Formula  Symmetry  Functional  Wavelength of the dip in reflectivity [nm]  Reflectance at the dip minimum [%]
InSn2Te4  I-42d  r²SCAN+rVV10  540  37
CsV2TeO8  P-3  r2SCAN  620  2
Fe5Ni  Cmmm  r2SCAN  400  49
V4C  I41/amd  r2SCAN  420  56
CaMg4Sn5  P4/mmm  r2SCAN  500  48
YMgCu4  F-43m  r2SCAN  410  48
Nb5Ir4Au  P4/mmm  r2SCAN  720  49
Sc3RhPd2Sn3  P-62m  r2SCAN  440  45
PtAgIn4  P4/mmm  r2SCAN  600  59
La4P2Cl3  P-3m1  r²SCAN+rVV10  600  6
Mn2CoAl  F-43m  r2SCAN  440  47
BaTiSe3  P63/mmc  r²SCAN+rVV10  530  26
Sc3Ni2Al  P4/mmm  r2SCAN  480  42
Pd6BeSb2  P-62m  r2SCAN  620  50
Zr5N6  C2/m  r2SCAN  600  10
Mg2TiPt9  P4/mmm  r2SCAN  390  58
ZrTi2Ni6  P-1  r2SCAN  740  46
SmMgPd  P-62m  r2SCAN  410  42
Mg2Ni2Ga3  C2/m  r2SCAN  480  50
SrMgGa3  Cmcm  r2SCAN  500  45
Sr2AgGa2  Amm2  r2SCAN  510  40
ScAsSe  I4/mmm  r2SCAN  630  41
PtSbS  P213  r2SCAN  650  33
Er2Mg  I4/mmm  r2SCAN  670  49